Calculated properties

Task: estimate the SevenNet-l3i5 (machine-learned potential) result for a neutral Zn interstitial in ceria (CeO2) [Fm-3m] (24-atom cell, O-rich).
Answer: E_form 2.9 eV